A (110) slab of Sc₂MoMn (space group P4mm) (4.3-Å-thick slab) was studied in HISS, where its work function equals 3.90 eV.
Within DFT-PBEsol, a neutral H interstitial in SrPtAl6 (space group P4/mmm) (32-atom cell) is found to have a density of states within about 0.4 eV of the Fermi level of 0.280 states/eV per atom.
Within DFT-r2SCAN, the point defect Hᵢ× in Fe₁₃Ga₉ (space group C2/m) (44 atoms/cell) is found to have a largest shift of a host atom of 0.340 Å.
InAlPSb (space group P3m1) was studied in PET-OMAD-S (machine-learned potential) (remark: without LO-TO splitting), where its highest zone-center phonon equals 408 cm⁻¹.
Within BEEF-vdW, the point defect V_Pd× in MnPdO₄ (space group P2₁/c) (36 atoms/cell) (remark: doubtful: the moment doesn't fit the electron count, so bands are partly filled on this k-mesh) is found to have a net spin moment of the cell of 1.129 μB and a largest spin moment on one atom of 2.479 μB.
Within MS1, the point defect Mo_W× in W₂MoReS₈ (space group Imm2) (24 atoms/cell) is found to have a density of states within about 0.4 eV of the Fermi level of 0.238 states/eV per atom.
Within r²SCAN+rVV10, the (100) surface of SrMgPdSi2 (space group I-4m2) (4.2 Å film) (remark: doubtful) is found to have a density of states within about 0.2 eV of the Fermi level of 0.507 states/eV per atom.
Within DFT-PBEsol, a (110) slab of ScZr₄N₅ (space group I4/m) (20.3-Å-thick slab) is found to have a surface energy of 2.40 J/m².
Within DFT (LDA), RbIrPoO₆ (space group P312) (remark: doubtful: the moment doesn't fit the electron count, so bands are partly filled on this k-mesh) is found to have a largest spin moment on one atom of 0.526 μB.
Within PET-OMat-S+D3(BJ) (machine-learned potential), the point defect V_P× (next to 1 Ga and 3 In) in In₂GaP₃ (space group P2₁) (24-site supercell, all Δμ = 0 relative to the elemental phases) is found to have a formation energy of 2.23 eV.
Within LDA+U, the point defect Au_Mn in H₂MnP₂O₇ (space group C2/c) (sublattice concentration 1/4) (remark: doubtful: the moment doesn't fit the electron count, so bands are partly filled on this k-mesh) is found to have a net spin moment of the cell of 14.31 μB and a largest spin moment on one atom of 4.590 μB.
Within HISS, a (110) slab of PdCuZnAl (space group P4mm) (6.4-Å-thick slab) is found to have a computed band gap of 0.00 eV.
Within r²SCAN-L, Zr₆AlTe₂ (space group P31m) is found to have a density of states within about 0.4 eV of the Fermi level of 0.775 states/eV per atom.
The point defect Te_Br in PdSe₆Br₂ (space group P1̄) (sublattice concentration 1/6) was studied in HSE06+D3(BJ) (remark: doubtful: it includes the strain energy of another functional's geometry), where its substitution energy equals 1.34 eV.
Within mBEEF, a slab cut parallel to the (100) plane of SrPdAl₃ (approximately 13 Å thick, with Mg on the outermost Al sites) is found to have a density of states within about 0.2 eV of the Fermi level of 0.456 states/eV per atom.
Within DFT (LDA), a sheet of FeNiTe (space group P-3m1) (1 layer) is found to have a cleavage energy of 0.29 J/m².
Within DFT-r2SCAN, a (010) slab of GaAl₂Sb₃ (space group Cc) (6.5-Å-thick slab) is found to have an electron affinity of 4.79 eV.
The point defect Ga_Si (6-fold site) in Nb₁₀Si₇ (space group P3̄1m) (sublattice concentration 1/14) was studied in DFT-r2SCAN, where its lattice constant a equals 7.682 Å, its lattice constant c equals 5.334 Å, its mean distance from the doped site to its 6 nearest neighbours equals 2.510 Å and its change in volume per atom equals 0.367 %.
Fe₄CoGa (space group P4/mmm) was studied in DFT-PBEsol, where its formation energy equals -0.05 eV per atom.
The point defect V_In× in InAl₂NP₂ (space group Imm2) (30 atoms/cell) was studied in DFT-r2SCAN, where its mean outward shift of the defect site's first shell of neighbours equals -0.186 Å and its largest shift of a host atom equals 1.191 Å.
A (101̄0) slab of hexagonal Ti₃Sn (15.2-Å-thick slab) was studied in DFT-r2SCAN, where its mean distance to the nearest neighbour equals 2.868 Å, its distance between the film's outermost nuclei equals 13.73 Å and its shortest distance between two atoms equals 2.798 Å.
Within PBEsol+D3(BJ), a (100) slab of Ga₅P₂Sb₃ (space group Imm2) (4.1-Å-thick slab) is found to have an electron affinity of 3.62 eV.
Within DFT-r2SCAN, the point defect Pb_Ta in Ba₂LaTaO₆ (space group R3̄) (sublattice concentration 1/4) is found to have a lattice constant a of 6.184 Å, a lattice constant c of 14.88 Å, a mean distance from the doped site to its 6 nearest neighbours of 2.141 Å and a change in volume per atom of 1.444 %.
Within r²SCAN+SOC, the point defect V_Sc× (next to 3 C) in Sc₈C₃Se₄O (space group R3̄m) (32-site supercell, all Δμ = 0 relative to the elemental phases) (remark: doubtful: it includes the strain energy of another functional's geometry) is found to have a formation energy of 4.93 eV.